First-principles data

Within harmonic transition-state theory on RPBE//rev-vdW-DF2, CH3C(CH)O(ads) → CH3C(C)O(ads) + H(ads) on the Mo(321) surface is found to have a lg(k_fwd/s⁻¹) at 200 °C of 9.5, a lg(k_fwd/s⁻¹) at 300 °C of 10.1, a lg(k_fwd/s⁻¹) at 400 °C of 10.5 and a log10 k_b (s⁻¹ per site, unit coverages) at 300 °C of 3.3.
YIrGe2 (Immm) (r2SCAN structure, axes a < b < c) was studied in PBEsol + Boltzmann transport with a constant mean free path (remark: not checked against measurements), where its transverse ordinary magnetoresistance Δρ/ρ_0 (three-axis mean, B × mean free path = 100 T·nm) equals 2.5 %, its transverse ordinary magnetoresistance Δρ/ρ_0 (three-axis mean, B × mean free path = 1000 T·nm) equals 55 %, its ordinary (orbital) longitudinal magnetoresistance averaged over three axes at a field–mean-free-path product of 100 T nm equals 1.1 % and its ordinary (orbital) longitudinal magnetoresistance averaged over three axes at a field–mean-free-path product of 1000 T nm equals 21 %.